| compound | symmetry | system | method | density of states within about 0.2 eV of the Fermi level [states/eV per atom] |
|---|---|---|---|---|
| TaWMo | Fmm2 | (100) face, 6.4-Å-thick slab | PBEsol | 1.338 |